Computed values

According to DFT-r2SCAN, CoCu3 intermetallic [P-6m2, hexagonal] has a lowest optical phonon frequency at Γ (imaginary shown as negative) of 76.39 cm-1.
According to PET-MAD-S 1.6 (machine-learned potential), barium gold silver germanide (BaAuAgGe2) [I-4m2, tetragonal] has a lowest optical phonon frequency at Γ (imaginary shown as negative) of 35.85 cm-1.
According to DFT-PBEsol, NbNi2Al intermetallic [P6_3/mmc, hexagonal] has a lowest optical phonon frequency at Γ (imaginary shown as negative) of 118.4 cm-1.
At the DFT-PBEsol level, ZrTiAg intermetallic [I4mm, tetragonal] shows a lowest optical phonon frequency at Γ (imaginary shown as negative) of 125.1 cm-1.
According to rVV10, niobium vanadium telluride (Nb3VTe8) [R-3m, rhombohedral] (remark: not the ground state) has a lowest optical phonon frequency at Γ (imaginary shown as negative) of 28.01 cm-1.
According to DFT-PBEsol, ZnBeGe2As4 [I-42m, tetragonal] has a lowest optical phonon frequency at Γ (imaginary shown as negative) of 78.22 cm-1.
At the DFT-PBEsol level, PdCuGa [I4mm] shows a lowest optical phonon frequency at Γ (imaginary shown as negative) of 155.2 cm-1.
At the SevenNet-l3i5 (machine-learned potential) level, Ru4Ir4Ni [I4/mmm] shows a lowest optical phonon frequency at Γ (imaginary shown as negative) of 86.38 cm-1.
At the PET-OMat-S (machine-learned potential) level, Hf2Mn3Fe intermetallic [P6_3/mmc, hexagonal] shows a lowest optical phonon frequency at Γ (imaginary shown as negative) of 75.65 cm-1.
At the PET-OMat-S (machine-learned potential) level, MnFe3PtPd intermetallic [Pmm2, orthorhombic] shows a lowest optical phonon frequency at Γ (imaginary shown as negative) of 78.02 cm-1.
At the DFT-PBEsol level, barium indium arsenide (BaInAs) [Pnma, orthorhombic] shows a lowest optical phonon frequency at Γ (imaginary shown as negative) of 39.14 cm-1.
According to DFT-PBEsol, hafnium titanium nitride (HfTiN) [P3m1, trigonal] has a lowest optical phonon frequency at Γ (imaginary shown as negative) of 163.9 cm-1.
At the DFT-PBEsol level, yttrium nickel antimonide (YNi2Sb2) [P4/nmm, tetragonal] shows a lowest optical phonon frequency at Γ (imaginary shown as negative) of -27.82 cm-1.
According to SevenNet-0 (machine-learned potential), yttrium zirconium nitride (Y5ZrN6) [C2/m, monoclinic] has a lowest optical phonon frequency at Γ (imaginary shown as negative) of 124.0 cm-1.
According to DFT-PBEsol, Y3PtGa3Sn2 [P-62m] has a lowest optical phonon frequency at Γ (imaginary shown as negative) of 70.78 cm-1.
At the DFT-PBEsol level, Hg3STe2 [Imm2, orthorhombic] shows a lowest optical phonon frequency at Γ (imaginary shown as negative) of 20.04 cm-1.
At the DFT-PBEsol level, cesium potassium silver antimonide (CsKAgSb) [Ama2, orthorhombic] shows a lowest optical phonon frequency at Γ (imaginary shown as negative) of 36.06 cm-1.
At the MACE-MPA-0 (machine-learned potential) level, MoPAs [Cmc21] shows a lowest optical phonon frequency at Γ (imaginary shown as negative) of 124.1 cm-1.
At the PET-OMat-S (machine-learned potential) level, ordered V2In0.5Ga0.5C [P-6m2, hexagonal] shows a lowest optical phonon frequency at Γ (imaginary shown as negative) of 81.57 cm-1.
At the DFT-r2SCAN level, Co2NiAg intermetallic [I4/mmm, tetragonal] shows a lowest optical phonon frequency at Γ (imaginary shown as negative) of 103.3 cm-1.
At the rVV10 level, ordered GaTe0.5Se0.5 [Pnma, orthorhombic] shows a lowest optical phonon frequency at Γ (imaginary shown as negative) of 14.64 cm-1.
At the PET-MAD-S 1.6 (machine-learned potential) level, HfNb2MoC4 [C2/m] shows a lowest optical phonon frequency at Γ (imaginary shown as negative) of 75.78 cm-1.
At the DFT-PBEsol level, Ca2ZnGa6 intermetallic [C2/m, monoclinic] shows a lowest optical phonon frequency at Γ (imaginary shown as negative) of 64.80 cm-1.
At the DFT-PBEsol level, Ti3Mo2Al intermetallic [P4/mmm, tetragonal] shows a lowest optical phonon frequency at Γ (imaginary shown as negative) of 101.0 cm-1.
At the DFT-PBEsol level, Mg3Sc4Hf intermetallic [P4/mmm, tetragonal] shows a lowest optical phonon frequency at Γ (imaginary shown as negative) of 62.93 cm-1.
According to rVV10, GaIn5TeSe5 [Cm, monoclinic] has a lowest optical phonon frequency at Γ (imaginary shown as negative) of 36.78 cm-1.
At the PET-OMat-S (machine-learned potential) level, NbMoSi [P-62m] shows a lowest optical phonon frequency at Γ (imaginary shown as negative) of 75.88 cm-1.
At the PET-MAD-S 1.6 (machine-learned potential) level, YScAuAg [F-43m] shows a lowest optical phonon frequency at Γ (imaginary shown as negative) of 55.55 cm-1.
At the PET-OMat-S (machine-learned potential) level, titanium copper silicide (Ti2Cu3Si) [P6_3/mmc, hexagonal] shows a lowest optical phonon frequency at Γ (imaginary shown as negative) of 113.0 cm-1.
According to Stillinger-Weber (force field), ordered Cd0.75Zn0.25S0.25Te0.75 [R3m, rhombohedral] has a lowest optical phonon frequency at Γ (imaginary shown as negative) of 37.90 cm-1.
At the DFT-r2SCAN level, iron gold antimonide (FeAuSb4) [P2_1/c, monoclinic] shows a lowest optical phonon frequency at Γ (imaginary shown as negative) of 55.42 cm-1.
At the MACE-MPA-0 (machine-learned potential) level, ordered Hf0.5Ti0.5NbO4 [Cmm2, orthorhombic] shows a lowest optical phonon frequency at Γ (imaginary shown as negative) of 74.44 cm-1.